Computed values

## diamond cubic silicon, Zn–vacancy pair (Zn(Si)–V(Si)), charge -1, spin 1/2, about Cs symmetry, nucleus: Si with 4 Si at 2.35 to 2.36 Å, 3.98 Å from the atom with the most spin, mean of 2 alike
r2SCAN on HSE06 geometries results
∫(ρ↑ − ρ↓) dV over the atom's Voronoi cell: 0.021 electrons